a free-standing (-201) film of 6 cation layers cut from θ (C2/m) Al2O3, indexed on a 11.8 × 2.9 × 5.6 Å cell, 2×1 cell, with 2 H2O taken up on each face per 41 Å² cell / LDA on r2SCAN+rVV10 geometries (remark: not checked against measurements) / energy relative to the bulk α (corundum, R-3c) phase and free H2O at 0 K: 92.0 meV per cation / energy of the crystal that it was cut from relative to the bulk α (corundum, R-3c) phase: 127.8 meV per cation